formula  case  functional  remark  ¹¹⁵In NMR quadrupolar coupling parameter C_Q [MHz]
InGaZnO4 (amorphous)  In atom (bonded to 6 O; 3.32 Å from the defect) at interstitial H (charge +1; as a hydroxyl; nearest metals In at 2.3 Å, Ga at 2.4 Å, In at 2.5 Å, Ga at 2.6 Å and Ga at 2.9 Å)  HSE06 on r²SCAN geometries  such values missed their lab check, which had only other elements; a learned potential made the glass  138